compound  symmetry  theory  result
Ba2PbSi2O6(SO4)  Pnma  DFT (r2SCAN)  shortest S–O bond length 1.47 angstrom; shortest Si–O bond length 1.61 angstrom; shortest Pb–O bond length 2.33 angstrom; shortest Ba–O bond length 2.80 angstrom
CuRh$_{3}$Sc$_{4}$  #123  DFT (r2SCAN)  shortest Sc–Rh bond length 2.78 angstrom; shortest Sc–Cu bond length 2.81 angstrom